Relaxed structures from a DFT study of Co on Si's site in SiC (F-43m); 3C polytype

They can include metastable forms, forms that only their symmetry keeps from distorting, and reference structures, such as a clean host or a free molecule. Many lattices were held, and may come from another functional. Learned potentials proposed many of the starting structures, and made any amorphous part.

A supercell with the defect (108 C, 1 Co and 107 Si atoms, charge -1, net moment 2 μB), relaxed in HSE06:
216
Lattice="0 13.0701 0 -13.0701 0 0 0 0 13.0701" pbc="T T T"
Si -4.346 -0.001 0.002
Si -10.899 2.185 0.007
Si -6.535 2.176 0
Si -2.164 2.178 0.014
Si -13.069 4.357 0.001
Si -8.709 4.361 0.001
Si -4.356 4.356 0.002
Si -10.891 6.537 -0.001
Si -6.535 6.535 0
Si -2.179 6.536 0
Si -4.362 8.709 0.002
Si -6.536 10.894 -0.001
Si -2.169 10.888 0.02
Co -13.06 13.055 0.012
C -7.627 1.089 1.088
C -3.263 1.087 1.095
C -11.953 1.177 1.133
C -9.79 3.283 1.087
C -5.446 3.266 1.091
C -1.09 3.28 1.098
C -11.98 5.448 1.09
C -7.621 5.449 1.089
C -3.271 5.448 1.091
C -9.802 7.625 1.089
C -5.452 7.621 1.09
C -1.091 7.623 1.09
C -11.985 9.801 1.089
C -7.627 9.805 1.089
C -3.284 9.785 1.089
C -9.816 11.984 1.084
C -5.444 11.981 1.089
C -1.153 11.916 1.152
Si -10.914 0.014 2.166
Si -6.536 0.001 2.176
Si -13.065 2.188 2.185
Si -8.717 2.181 2.175
Si -4.352 2.174 2.178
Si -10.891 4.357 2.18
Si -6.535 4.356 2.178
Si -2.179 4.361 2.181
Si -8.713 6.536 2.177
Si -4.36 6.536 2.179
Si -0.001 6.537 2.179
Si -10.897 8.718 2.174
Si -6.538 8.715 2.177
Si -2.182 8.714 2.181
Si -8.724 10.898 2.171
Si -4.354 10.89 2.18
Si -0.022 10.891 2.176
Si -2.169 13.05 2.179
C -9.802 1.092 3.27
C -5.447 1.089 3.268
C -1.092 1.092 3.272
C -11.983 3.287 3.286
C -7.624 3.268 3.268
C -3.269 3.269 3.269
C -9.801 5.449 3.269
C -5.447 5.445 3.269
C -1.091 5.45 3.272
C -11.981 7.624 3.269
C -7.625 7.625 3.268
C -3.272 7.622 3.271
C -9.805 9.804 3.266
C -5.45 9.802 3.269
C -1.092 9.786 3.284
C -11.987 11.98 3.266
C -7.627 11.981 3.265
C -3.283 11.982 3.284
Si -8.716 0.002 4.354
Si -0.002 0.001 4.351
Si -10.894 2.183 4.355
Si -6.535 2.178 4.355
Si -2.177 2.176 4.356
Si -8.713 4.357 4.356
Si -4.357 4.356 4.357
Si 0 4.364 4.364
Si -10.892 6.537 4.356
Si -6.536 6.536 4.356
Si -2.18 6.536 4.359
Si -8.716 8.716 4.354
Si -4.359 8.714 4.357
Si -0.003 8.709 4.361
Si -10.898 10.896 4.351
Si -6.538 10.893 4.355
Si -2.182 10.89 4.356
Si -4.361 13.068 4.361
C -11.981 1.09 5.446
C -7.623 1.09 5.446
C -3.271 1.09 5.448
C -9.8 3.269 5.447
C -5.446 3.267 5.447
C -1.091 3.27 5.449
C -7.623 5.446 5.446
C -3.27 5.445 5.448
C -9.801 7.625 5.445
C -5.448 7.623 5.447
C -11.981 9.802 5.446
C -7.625 9.803 5.445
C -3.272 9.8 5.449
C -9.803 11.981 5.444
C -5.452 11.981 5.449
C -1.091 11.98 5.446
C -11.98 5.451 5.45
C -1.091 7.62 5.451
Si -10.892 0.001 6.533
Si -6.535 -0.001 6.535
Si -2.178 0 6.534
Si -8.712 2.179 6.534
Si -4.356 2.178 6.537
Si 0 2.179 6.534
Si -10.89 4.358 6.534
Si -6.534 4.356 6.535
Si -2.179 4.356 6.537
Si -8.713 6.536 6.534
Si -4.358 6.535 6.536
Si 0 6.535 6.535
Si -10.891 8.714 6.533
Si -6.536 8.714 6.534
Si -2.18 8.712 6.535
Si -8.713 10.893 6.533
Si -4.359 10.892 6.535
Si -0.001 10.892 6.534
C -9.799 1.09 7.621
C -5.445 1.089 7.626
C -1.089 1.089 7.624
C -11.979 3.27 7.621
C -7.622 3.267 7.625
C -3.268 3.267 7.626
C -9.8 5.446 7.623
C -5.446 5.444 7.625
C -1.09 5.447 7.623
C -11.98 7.62 7.618
C -7.623 7.623 7.623
C -3.269 7.623 7.625
C -9.8 9.801 7.621
C -5.447 9.802 7.625
C -1.091 9.799 7.621
C -11.98 11.98 7.623
C -7.62 11.981 7.621
C -3.269 11.979 7.623
Si -13.068 -0.001 8.716
Si -10.89 2.178 8.711
Si -6.534 2.177 8.716
Si -2.173 2.178 8.716
Si -13.068 4.361 8.709
Si -8.712 4.356 8.713
Si -4.356 4.355 8.715
Si -10.89 6.537 8.71
Si -6.534 6.535 8.714
Si -2.179 6.534 8.714
Si -8.713 8.715 8.712
Si -4.356 8.714 8.714
Si 0.001 8.706 8.706
Si -10.89 10.889 8.714
Si -6.534 10.892 8.714
Si -2.177 10.89 8.713
Si -8.709 13.068 8.709
Si -4.354 13.068 8.716
C -11.975 1.092 9.793
C -7.623 1.09 9.802
C -3.263 1.087 9.805
C -9.801 3.269 9.801
C -5.443 3.265 9.804
C -1.085 3.277 9.794
C -11.978 5.45 9.799
C -7.622 5.445 9.802
C -3.268 5.444 9.803
C -9.799 7.623 9.8
C -5.446 7.623 9.803
C -1.091 7.622 9.8
C -11.982 9.783 9.782
C -7.623 9.802 9.801
C -3.268 9.801 9.802
C -9.789 11.983 9.787
C -5.445 11.98 9.804
C -1.087 11.973 9.795
Si -6.535 0 10.894
Si -13.054 2.187 10.886
Si -8.718 2.175 10.894
Si -4.351 2.175 10.896
Si -10.889 4.362 10.891
Si -6.534 4.354 10.892
Si -2.174 4.355 10.892
Si -8.711 6.537 10.89
Si -4.356 6.534 10.892
Si 0.001 6.537 10.891
Si -10.892 8.714 10.887
Si -6.534 8.715 10.892
Si -2.176 8.714 10.894
Si -13.059 10.883 10.886
Si -8.717 10.893 10.889
Si -4.352 10.893 10.896
Si -10.9 13.057 10.889
Si -2.16 13.057 10.9
C -1.104 1.147 11.937
C -11.944 11.927 11.898
C -9.809 1.091 11.978
C -5.443 1.087 11.983
C -11.974 3.281 11.977
C -7.623 3.267 11.98
C -3.267 3.269 11.984
C -5.446 5.445 11.981
C -1.089 5.447 11.981
C -9.798 5.45 11.979
C -11.98 7.623 11.98
C -7.621 7.623 11.98
C -3.271 7.622 11.98
C -9.797 9.795 11.978
C -5.447 9.802 11.981
C -1.091 9.796 11.978
C -7.627 11.982 11.981
C -3.262 11.975 11.985
Si -8.726 0.002 13.068
Si -8.714 8.714 13.068
Si -0.002 8.718 13.069
Si -10.912 10.898 13.052
